At the AM05 level, LaIrSi3 (I4mm, no. 107) shows a formation energy from the elements of -0.9 eV/atom. At the GGA-PBE level, Ta2Re3 (R-3m) (remark: doubtful: it includes the strain energy of another functional's geometry) shows a formation energy from the elements of -0.2 eV/atom. According to GGA-PBEsol, B2 CaCd (Pm-3m, no. 221) has a formation energy from the elements of -0.4 eV/atom. At the GGA-PBEsol level, Al4AsP3 (P-4m2, no. 115) shows a formation energy from the elements of -0.5 eV/atom. At the AM05 level, VNbCB (P3m1, no. 156) shows a formation energy from the elements of -0.6 eV/atom. At the LAK level, LiAsO3 (R-3c, no. 167) (remark: doubtful: it includes the strain energy of another functional's geometry) shows a formation energy from the elements of -1.5 eV/atom. According to PET-OMAD-S (machine-learned potential), TiSi3C4 (P3m1, no. 156) has a formation energy from the elements of -0.2 eV/atom. According to r²SCAN, VNbCN (P3m1, no. 156) has a formation energy from the elements of -0.9 eV/atom. At the SevenNet-0 (machine-learned potential) level, Ti4V2CN (P-3m1, no. 164) shows a formation energy from the elements of -0.6 eV/atom. At the GGA-PBEsol level, AgCuSn2 (P-3m1, no. 164) shows a formation energy from the elements of 0.0 eV/atom. According to GGA-PBEsol, cubic perovskite CsMgF3 has a formation energy from the elements of -3.2 eV/atom. At the GGA-PBEsol level, HfTa2C3 (I4/mmm) shows a formation energy from the elements of -0.8 eV/atom.